DFT results

formula & space group & theory & free-carrier plasma frequency [eV] & rms band velocity at the Fermi level [×10⁵ m/s] & bulk resistivity × electron mean free path [×10⁻¹⁶ Ω m²] & minimum unscreened plasma frequency [eV] & ħω_p (max) [eV] & ρλ product along the best axis [×10⁻¹⁶ Ω m²] \\
\hline
Y$_2$Ag$_5$Al$_5$ & Pmmm & DFT (r2SCAN) & 4.68 & 7.39 & 17.2 & 4.35 & 5.06 & 15.7 \\
Cu$_6$AuGe$_2$ & P$\bar{6}$2m & DFT (r2SCAN) & 5.78 & 7.94 & 12.4 & 5.63 & 6.07 & 10.5 \\